Computed values

Si at the Σ7 symmetric tilt grain boundary of bcc Mo with boundary plane (321) and tilt axis [-111], most stable interstitial site, one solute atom per 0.93 nm² by r²SCAN (remark: this method missed its lab check) → ΔE_seg (bulk Mo substitutional reference, negative = exothermic segregation) -0.15 eV